Calculated properties

InGaZnO<sub>4</sub> (amorphous, low density, 5.53 g/cm³), In atom (bonded to 5 O at 2.09 to 2.17 Å), pristine structure from quench run 3; HSE06 on r2SCAN geometries (remark: such values missed their lab check, which had only other elements; a learned potential made the glass); quadrupole coupling constant C_Q of ¹¹⁵In -176 MHz
gaseous CH2CHO, name: vinoxy radical; B2GP-PLYP-D3(BJ)//ωB97X-D3(BJ); AEA 1.81 eV
bare Ge(001)-2×1 surface, reaction SiHCl3(g) → SiHCl2* + Cl* (dissociative adsorption; the two halves go to the two atoms of one dimer) at whichever two nearby dimer atoms give the lowest path (bare Ge and bare Ge), lateral cell area of 2.56 nm²; r2SCAN+rVV10; R(Si-Ge) in the transition-state geometry, new bond 2.74 angstrom; R(Cl-Ge) in the transition-state geometry, new bond 2.56 angstrom; transition-state interatomic distance of the Si–Cl bond broken in the reaction 2.18 angstrom; lower-bound estimate of the transition structure's imaginary frequency 42 cm-1
the aqueous cleavage of the Si-N bond of Si(NH2)3-NHSi(CH3)3 (a cluster model of SiCN) by water (helped by H3PO4), 3 further explicit waters, etchant at 1 mol/L, associative path; B3LYP-D4/C-PCM (remark: this method missed its lab check; the vibrations don't confirm a saddle; probably overstates the barrier, as another protonated group would leave first; ωB97M-V's Si-N barriers are far below those from measured etch rates); Gibbs free energy at 25 °C of the upper point relative to the lower point (points taken from the ωB97M-V barrier) 94.0 kJ mol⁻¹
(0001) face of ruthenium with 25% of its hcp hollows filled by oxygen in a 2×2 superstructure, C atom (bonded to 3 H and N; one of 6 alike) of intact adsorbed SiH(NMe2)3, 0.99 nm⁻² coverage; RPBE ΔSCF on r2SCAN+rVV10 geometries (remark: its lab check passed, but had no case like this; at best metastable, as a reacted form is lower; the hole is probably overscreened in this small cell); C 1s XPS peak position on a Fermi-referenced binding-energy scale calibrated with one measured line 286.22 eV
gas-phase dissociative ionization e⁻ + TaCl4(OMe) → TaCl4⁺ + OCH3 + 2 e⁻; r2SCAN-D4//ωB97X-D3(BJ) (remark: not checked against measurements); thermochemical threshold at 0 K 11.04 eV
beta-silicon nitride [P6<sub>3</sub>/m], nitrogen-site vacancy next to nitrogen-site oxygen (V<sub>N</sub>–O<sub>N</sub>), charge +1, spin 1/2, on the N site with 3 Si at a mean 1.73 Å and the N site with 3 Si at a mean 1.74 Å, about Cs symmetry, nucleus: N with 3 Si at 1.71 to 1.73 Å, 2.79 Å from the atom with the most spin; HSE06 (remark: this charge is never the stable one); isotropic hyperfine parameter A<sub>iso</sub> of ¹⁴N 27.7 MHz; b(¹⁴N) in A∥ = a + 2b 6.77 MHz; e²Qq/h (¹⁴N) -1.69 MHz; nuclear quadrupole coupling asymmetry η 0.24; integrated spin magnetization in the atom's Voronoi volume 0.125 electrons; s contribution to the site's PAW-sphere spin magnetisation 0.010 electrons
amorphous SiO<sub>2</sub> with 4.1×10¹⁴ OH/cm², reaction O-H* + Hf(NMe2)4 → O-Hf(NMe2)3* + HNMe2 (Hf(NMe2)4 = tetrakis(dimethylamido)hafnium) at a full inhibitor layer of butyltrihydroxysilane (bound by Si(nBu)(OH)3 + H* → SiC4H11O2* + H2O; 2.8 per nm²), less one molecule per cell,, at a gas pressure of 10 Pa, in a 1.45 nm² simulation cell; transition-state theory on rev-vdW-DF2//r2SCAN+rVV10 (remark: not checked against measurements; from a constrained structure, not a true saddle; one patch of a glass that a learned potential made; the slab has a lower form; with estimated vibrations); log k<sub>b</sub> (base 10, backward reaction, s⁻¹) at 250 °C 3.8; log10 of the reaction probability per surface collision at 250 °C 0.0
RuGa [Pm-3m], slip by 1/2[1-11] on (110); PBEsol on r2SCAN geometries (remark: not checked against measurements); γ<sub>usf</sub> with in-plane atomic positions held fixed and relaxation along the plane normal 832 mJ/m²; γ-surface energy at the full slip vector, atoms relaxed only perpendicular to the slip plane 636 mJ/m²
one added water molecule (whole or as two hydroxyls) in amorphous In-Zn oxide (In:Zn = 1:1), at a site beside a void where it rests at charge 0 as two hydroxyls, with O bonded to Zn at 1.91 Å, Zn at 2.03 Å, In at 2.34 Å, and O bonded to Zn at 1.97 Å, In at 2.23 Å, Zn at 2.29 Å; HSE06 (remark: a learned potential made the glass; not checked against measurements, and a related check on crystals missed; one site in one model); total energy of the two-hydroxyl configuration minus that of the molecular configuration -0.54 eV
reaction Rh(CH2CHCH2)3(g) + 51/2 H2O2(g) → Rh(s) + 9 CO2(g) + 33 H2O(g); CCSD(T) with measured sublimation enthalpies; enthalpy change of the reaction at 298 K -86.37 eV
MoF<sub>6</sub> adsorbed on the hydroxylated (-111) surface of monoclinic HfO<sub>2</sub> carrying 2.3 terminal OH, 2.3 bridging OH and 2.3 H<sub>2</sub>O per nm², molecularly adsorbed at 0.76 per nm²; RPBE-D3//r2SCAN+rVV10 (remark: not checked against measurements; a bond of the surface opens); electronic adsorption energy ΔE<sub>ads</sub>, exothermic negative -1.22 eV
free pair of neutral copper and krypton atoms, for the lowest-energy unrestricted determinant found; scalar-relativistic r2SCAN; N<sub>α</sub> − N<sub>β</sub> at R = 1.2 Å 1; N<sub>α</sub> − N<sub>β</sub> at R = 1.3 Å 1; N<sub>α</sub> − N<sub>β</sub> at R = 1.4 Å 1; N<sub>α</sub> − N<sub>β</sub> at R = 1.5 Å 1; N<sub>α</sub> − N<sub>β</sub> at R = 1.6 Å 1; N<sub>α</sub> − N<sub>β</sub> at R = 1.8 Å 1
Ru(CH3C(O)CC(CH3)O)(acac) adsorbed on Al-terminated RuAl(100), acac: acetylacetonate; RPBE//rev-vdW-DF2 (remark: the same calculation in rev-vdW-DF2 missed its lab check); formation energy w.r.t. Ru(s) + CH<sub>4</sub>(g) + H<sub>2</sub>O(g) + H<sub>2</sub>(g) 10.36 eV
clean α-Al<sub>2</sub>O<sub>3</sub>(0001) surface, O atom (bonded to C, and to Al of the surface) of intact adsorbed HCOOH, 0.73 nm⁻² coverage; PBEsol ΔSCF on r2SCAN+rVV10 geometries (remark: not checked against measurements; at best metastable, as a reacted form is lower; less sure, as electrons probably drifted into a level that the hole pulls down); chemical shift ΔE<sub>b</sub> of the oxygen 1s binding energy relative to oxygen bonded to carbon in HCOOH vapour 0.56 eV
La<sub>5</sub>Cu<sub>4</sub>P<sub>4</sub>O<sub>4</sub>Cl<sub>2</sub> [I4/mmm], geometry optimized at the r²SCAN level; r2SCAN + spin-orbit coupling + Boltzmann transport with a constant mean free path (remark: the same calculation in r2SCAN missed its lab check; a component's sign depends on the scattering that is assumed; may not be converged; so anisotropic that a polycrystal's value can lie far from the mean; numerically unsure, as it hardly conducts in one direction); ordinary low-field Hall coefficient R<sub>H</sub> for B ∥ a at 295 K (negative for electrons) 38.3 ×10⁻¹⁰ m³/C; low-field ordinary Hall coefficient R<sub>H</sub> at 295 K for B ∥ c 3.89 ×10⁻¹⁰ m³/C; direction-averaged ordinary low-field Hall coefficient R<sub>H</sub> at 295 K (negative for electrons) 26.8 ×10⁻¹⁰ m³/C